Computed values

formula  system  theory  remark  result
α-cristobalite SiO2(101) with an F coverage of 4.9 nm⁻²  ligand transfer F* + In(CH3)3 → CH3* + InF(CH3)2, which hands CH3 to a top Si atom (originally bonded to 3 O and 1 F), 1.63 nm² cell  transition-state theory on rev-vdW-DF2//r²SCAN+rVV10  r2SCAN+rVV10 missed its lab check on barriers  log10 of the rate of crossing the barrier in s⁻¹ (from the gas at 1 Torr, per free site, 150 °C) -7.7; log10 of the rate of crossing the barrier in s⁻¹ (from the gas at 1 Torr, per free site, 250 °C) -6.4; log10 of the rate of crossing the barrier in s⁻¹ (from the gas at 1 Torr, per free site, 350 °C) -5.4; log10 of the rate constant of crossing the barrier in s⁻¹ (from the adsorbed state, 150 °C) 0.7; log10 of the rate constant of crossing the barrier in s⁻¹ (from the adsorbed state, 250 °C) 2.6; log10 of the rate constant of crossing the barrier in s⁻¹ (from the adsorbed state, 350 °C) 3.9
otherwise hydrogen-covered silicon (001)-(2×1) surface with SB steps in the rebonded configuration  reaction GeCl4(g) → GeCl3* + Cl* (dissociative adsorption) at two neighbouring rebonded atoms at a step's foot (bare Si and bare Si), 4.73 nm² cell  transition-state theory on r²SCAN+rVV10  this method missed its lab check on barriers; a lower path may exist  log10 of the rate of crossing the barrier in s⁻¹ (from the gas at 1 Torr, per free site, 400 °C) 3.3; log10 of the rate of crossing the barrier in s⁻¹ (from the gas at 1 Torr, per free site, 600 °C) 3.0; log10 of the rate of crossing the barrier in s⁻¹ (from the gas at 1 Torr, per free site, 800 °C) 2.9; log10 of the rate of crossing the barrier in s⁻¹ (from the gas at 1 Torr, per free site, 1000 °C) 2.8; log10 of the rate constant of crossing the barrier in s⁻¹ (from the adsorbed state, 400 °C) 11.5; log10 of the rate constant of crossing the barrier in s⁻¹ (from the adsorbed state, 600 °C) 11.7
clean Si(001) 2×1  reaction SiH2Cl2(g) → SiHCl2* + H* (dissociative adsorption; SiHCl2 goes to the Ge atom and H to the Si atom) at neighbouring atoms of two dimers in one row (bare Si and bare Ge), 2.36 nm² cell  transition-state theory on r²SCAN+rVV10  this method missed its lab check on barriers; the path was followed in a higher electronic state  log10 of the rate of crossing the barrier in s⁻¹ (from the gas at 1 Torr, per free site, 400 °C) 1.5; log10 of the rate of crossing the barrier in s⁻¹ (from the gas at 1 Torr, per free site, 600 °C) 1.5; log10 of the rate of crossing the barrier in s⁻¹ (from the gas at 1 Torr, per free site, 800 °C) 1.5; log10 of the rate of crossing the barrier in s⁻¹ (from the gas at 1 Torr, per free site, 1000 °C) 1.6; log10 of the rate constant of crossing the barrier in s⁻¹ (from the adsorbed state, 400 °C) 9.3; log10 of the rate constant of crossing the barrier in s⁻¹ (from the adsorbed state, 600 °C) 9.9